Computed values

| formula | space group | system | method | remark | result | experiment |
|---|---|---|---|---|---|---|
| HgSO₄ | F-43m, #216 | - | SevenNet-l3i5 (machine-learned potential) | doubtful: the cell is unstable against strain in DFT | elastic stiffness coefficient c11 30.57 GPa; elastic stiffness coefficient c12 31.50 GPa; elastic stiffness coefficient c44 -6.83 GPa | - |
| SrAl2HfO6 | Imm2 | - | WC | doubtful: it includes the strain energy of another functional's geometry | E_f -3.2 eV per atom | - |
| ordered Mg₀.₅Zn₀.₅O | P3m1, #156 | ε_biax = +2% in the (0001) plane | rigid-ion Morse (force field) | - | strain energy per atom 3.562 meV per atom; average in-plane stress (σxx + σyy)/2 (tensile > 0) 2.008 GPa | - |
| K2NiF4-type Sr₂ZrO₄ | - | - | GLLB-SC | doubtful | mh* (harmonic average over directions) 1.721 m_e | - |
| KAsO₂ | Pbcm, #57 | +2% (100) biaxial strain, out-of-plane dimension fixed | SCAN | - | calculated minimum direct band gap 4.199 eV | - |
| Ta₆CN₂ | C2/m, #12 | ε_biax = -1.2% in the (001) plane | DFT-PBEsol | - | density of states within about 0.2 eV of the Fermi energy 0.375 states/eV per atom; strain energy per atom 5.134 meV per atom; average in-plane stress (σxx + σyy)/2 (tensile > 0) -5.059 GPa | - |
| La2MnSnO6 | C2/m | - | PET-OMat-S (machine-learned potential) | without LO-TO splitting | highest Γ-point phonon frequency 608 cm^-1 | - |
| Ge₂Si₅ | Cm, #8 | pressurized to 3 GPa | DFT-PBEsol | - | V/N 20 Å³/atom | - |
| HfMoC | P31m | - | DFT-PBEsol | - | E_f -0.5 eV per atom | - |
| 4H-ZnS | - | ε_biax = -0.75% in the (0001) plane | DFT-HSE06 | - | calculated band gap 3.2 eV | unstrained ZnS (4H, P63mc): band gap 3.85 eV |
| PbMgSSe | P3m1, #156 | - | DFT-PBE | - | mh* (harmonic average over directions) 0.307 m_e | - |
| ZnGeN₂ | R3m, #160 | ε_biax = +0.8% in the (0001) plane | DFT-PBEsol | - | length of lattice vector a 3.209 angstrom; c lattice constant 15.69 angstrom; D_calc 5.911 g/cc; avg. NN distance rNN 1.879 angstrom; min. N–1NN distance 1.783 angstrom; longest center-to-vertex distance in the N coordination polyhedron 2.082 angstrom | - |
| TaRhCo2 | P4/mmm | +0.75% biaxial strain in the (100) plane | DFT-PBEsol | - | lowest Γ-point phonon frequency excluding acoustic modes (imaginary reported as negative) 133.7 cm^-1 | - |
| AuInNI | R3m, #160 | - | r²SCAN+D3(BJ) | - | E_f 0.4 eV per atom | - |
| Zr4TiC2N3 | I4/mmm | - | SevenNet-0 (machine-learned potential) | - | Hill shear modulus 122.6 GPa; Young's modulus (Voigt–Reuss–Hill average) 311.9 GPa; elastic stiffness coefficient c11 384.3 GPa; elastic stiffness coefficient c12 186.7 GPa; elastic stiffness coefficient c13 108.4 GPa; elastic stiffness coefficient c33 477.8 GPa | - |
| rock-salt ZnO | Fm-3m | -1% biaxial strain in the (001) plane | DFT-HSE06 | - | calculated band gap 2.7 eV | unstrained ZnO (phase not stated): band gap 3.4 eV (bulk, experimental value) |
| NaLaAg₂Zn₂ | Cm, #8 | ε_[010] = -0.8%, uniaxial | DFT-PBE | - | V/N 22 Å³/atom | - |
| SnZnO₂ | P-4m2, #115 | - | PBE+D3(BJ) | doubtful: it includes the strain energy of another functional's geometry | E_f -1.1 eV per atom | - |
| Pd3Ta | I4/mmm | on the lattice of Pd3Cu | DFT-PBEsol | - | Debye temperature ΘD from the average sound velocity 413.3 K | - |
| ordered IrGe₀.₂₅Si₀.₇₅ | R3, #146 | - | DFT (LDA) | - | E_f -0.5 eV per atom | - |
| GeSiN2O | Cm | -1.5% biaxial strain in the (001) plane | DFT-PBE | - | longest center-to-vertex distance in the Si coordination polyhedron 1.745 angstrom; out-of-plane strain normal to (001) 0.344 % | - |
| ordered Mo₀.₅W₀.₅ | Cmmm, #65 | - | DFT (LDA) | - | density of states within about 0.2 eV of the Fermi energy 0.554 states/eV per atom; average band velocity magnitude at EF 7.570 10⁵ m/s | - |
| BaSrHf₂O₆ | Pmm2, #25 | ε_biax = +1% in the (100) plane | DFT-PBE | - | CBM effective mass 0.51 m_e | - |
| corundum-type In2O3 | R-3c | +4.5% shear strain between [1-100] and [0001] | DFT-PBEsol | - | strain energy per atom 4.805 meV per atom; shear stress component 2.658 GPa | - |